Calculated properties

Crystal & System & Method & Remark & Average a-axis polar displacement of titanium atoms [angstrom] & Average polar displacement of Ti along b [angstrom] & c component of the average Ti polar displacement [angstrom] \\
\hline
anatase polymorph of TiO$_2$ with 1 Lu and 1 Ta incorporated substitutionally at Ti sites for every 16 formula units & zero-stress geometry in Pm, lowest-energy atomic arrangement found, directions of the perfect anatase cell, taking a ≤ b & DFT (PBEsol) & not checked against measurements; includes local shifts around the defects & 0.008 & 0.000 & 0.001 \\
rutile TiO$_2$ with 1 O replaced by S in a supercell of 16 formula units & stress-free, space group Fmm2, the ideal rutile cell's axes a ≤ b & r2SCAN+rVV10 & not checked against measurements; the rutile cell can't hold a distortion that may lower it; undoped rutile TiO2 comes out much too soft; includes local shifts around the defects & 0.014 & 0.014 & 0.000 \\
CaTiO$_3$ in the perovskite structure with 1 La and 1 Sc substituting for Ca and Ti, respectively, per 8 f.u. & one SQS realization, zero-stress geometry, s.g. P1, a ≤ b ≤ c in pseudocubic notation & r2SCAN+rVV10 & not checked against measurements; the perovskite cell's tilts and polarity may come from its cation order; functionals disagree on how polar it is; includes local shifts around the defects & 0.004 & 0.045 & 0.014 \\
rutile TiO2 with 2 Al for Ti and 1 Mo for Ti in 8 formula units & lowest arrangement found, stress-free, space group C2, the ideal rutile cell's axes a ≤ b & DFT (PBEsol) & not checked against measurements; functionals give different space groups; undoped rutile TiO2 comes out much too soft; includes local shifts around the defects & 0.026 & 0.026 & 0.000 \\
perovskite CaTiO3 with 4 Na for Ca and 4 Nb for Ti in 8 formula units & one quasi-random cell, stress-free, space group P1, pseudocubic axes a ≤ b ≤ c & DFT-LDA & not checked against measurements; the perovskite cell's tilts and polarity may come from its cation order; includes local shifts around the defects & 0.005 & 0.025 & 0.089 \\
layered perovskite Sr$_5$Ti$_4$O$_{13}$ (Ruddlesden-Popper type) with Zr occupying 2 of the Ti sites in every 2 formula units & lowest arrangement found, stress-free, space group Cc, the ideal Ruddlesden-Popper cell's axes a ≤ b & DFT-LDA & not checked against measurements; includes local shifts around the defects & 0.018 & 0.018 & 0.009 \\
periodic (110) heterostructure of alternating SrTiO$_3$ and CaTiO$_3$ perovskite layers & 1 and 3 cation planes in turn, stress-free, space group Pcc2, pseudocubic axes a ≤ b & DFT (PBEsol) & not checked against measurements; omits the quantum motion that keeps real SrTiO3 non-polar & 0.000 & 0.000 & 0.143 \\